Q: What does r2SCAN meta-GGA give for PdAl₇ in Cmcm, #63?
A: The average volume per atom is 16 Å³/atom.

Q: What does r2SCAN meta-GGA give for La₃Ru₂In₃ in C2/m, #12?
A: The average volume per atom is 26 Å³/atom.